Compound & Case & Theory & Remark & Result \\
\hline
GaAs (F-43m) at a substitutional C doping level of 6.9×10²⁰ cm⁻³ (Ga-site dopant fraction x = 3.12%) & periodic array of neutral dopants, at the undoped r2SCAN lattice, no spin-orbit coupling & LAK on r2SCAN geometries & not checked against measurements & theoretical mean height above the valence band edge of the impurity band in the forbidden gap 1.17 eV; theoretical offset from the valence band maximum to the bottom of the in-gap dopant band 0.56 eV; theoretical E$_{top}$ − E$_{VBM}$ for the impurity band in the gap 1.32 eV; electron filling of the in-gap dopant band 50 %; projection of the in-gap impurity band onto the C atom 18 %; contribution of the atoms neighboring C to the in-gap impurity band 32 % \\
GaAs (F-43m) at a substitutional O doping level of 6.9×10²⁰ cm⁻³ (As-site dopant fraction x = 3.12%) & periodic array of neutral dopants, at the undoped r2SCAN lattice, no spin-orbit coupling & LAK on r2SCAN geometries & not checked against measurements; its carriers are neither clearly free nor bound & theoretical mean height above the valence band edge of the impurity band in the forbidden gap 1.07 eV; theoretical offset from the valence band maximum to the bottom of the in-gap dopant band 0.40 eV; theoretical E$_{top}$ − E$_{VBM}$ for the impurity band in the gap 1.22 eV; electron filling of the in-gap dopant band 50 %; projection of the in-gap impurity band onto the O atom 7 %; contribution of the atoms neighboring O to the in-gap impurity band 36 % \\
monoclinic β polymorph of Ga$_2$O$_3$ (C2/m) with O-site I doping (site fraction 2.78%, dopant density 1.6×10²¹/cm³) & periodic array of neutral dopants, site beside 3 Ga (1 of them tetrahedral), at the undoped r2SCAN lattice, no spin-orbit coupling & LAK on r2SCAN geometries & not checked against measurements; forms that distort the whole host were lower; the valence band edge is ill-defined & theoretical mean height above the valence band edge of the impurity band in the forbidden gap 0.50 eV; theoretical offset from the valence band maximum to the bottom of the in-gap dopant band 0.14 eV; theoretical E$_{top}$ − E$_{VBM}$ for the impurity band in the gap 0.84 eV; electron filling of the in-gap dopant band 100 %; projection of the in-gap impurity band onto the I atom 37 %; contribution of the atoms neighboring I to the in-gap impurity band 4 % \\
3C-SiC (space group F-43m) with 0.926% of the C atoms replaced by Sn (4.5×10²⁰ cm⁻³) & periodic array of neutral dopants, at the undoped r2SCAN lattice, no spin-orbit coupling & r2SCAN & not checked against measurements & theoretical mean height above the valence band edge of the impurity band in the forbidden gap 0.76 eV; theoretical offset from the valence band maximum to the bottom of the in-gap dopant band 0.70 eV; theoretical E$_{top}$ − E$_{VBM}$ for the impurity band in the gap 0.83 eV; electron filling of the in-gap dopant band 100 %; projection of the in-gap impurity band onto the Sn atom 31 %; contribution of the atoms neighboring Sn to the in-gap impurity band 19 % \\
3C-SiC (F-43m) with Ge on 0.926% of the C sites (4.5×10²⁰ cm⁻³) & periodic array of neutral dopants, at the undoped r2SCAN lattice, no spin-orbit coupling & TASK on r2SCAN geometries & not checked against measurements; the valence band edge is ill-defined & theoretical mean height above the valence band edge of the impurity band in the forbidden gap 0.24 eV; theoretical offset from the valence band maximum to the bottom of the in-gap dopant band 0.16 eV; theoretical E$_{top}$ − E$_{VBM}$ for the impurity band in the gap 0.33 eV; electron filling of the in-gap dopant band 100 %; projection of the in-gap impurity band onto the Ge atom 23 %; contribution of the atoms neighboring Ge to the in-gap impurity band 15 % \\
P-substituted 2H-MoTe$_2$ (P63/mmc, 6.25% of the Te sublattice, 1.6×10²¹ dopants/cm³) & bulk layered crystal, periodic array of neutral dopants, at the undoped r2SCAN+rVV10 lattice, no spin-orbit coupling & r2SCAN on r2SCAN+rVV10 geometries & not checked against measurements; its carriers are neither clearly free nor bound; the valence band edge is ill-defined & theoretical mean height above the valence band edge of the impurity band in the forbidden gap 0.13 eV; theoretical offset from the valence band maximum to the bottom of the in-gap dopant band -0.22 eV; theoretical E$_{top}$ − E$_{VBM}$ for the impurity band in the gap 0.61 eV; electron filling of the in-gap dopant band 50 %; projection of the in-gap impurity band onto the P atom 14 %; contribution of the atoms neighboring P to the in-gap impurity band 45 % \\
InGaZnO4 (R3m) with Sb on 11.1% of the Ga sites (1.4×10²¹ cm⁻³) & crystal with Ga and Zn in separate layers, periodic array of neutral dopants, at the undoped r2SCAN lattice, no spin-orbit coupling & LAK on r2SCAN geometries & not checked against measurements & theoretical mean height above the valence band edge of the impurity band in the forbidden gap 1.74 eV; theoretical offset from the valence band maximum to the bottom of the in-gap dopant band 1.22 eV; theoretical E$_{top}$ − E$_{VBM}$ for the impurity band in the gap 1.87 eV; electron filling of the in-gap dopant band 100 %; projection of the in-gap impurity band onto the Sb atom 31 %; contribution of the atoms neighboring Sb to the in-gap impurity band 46 % \\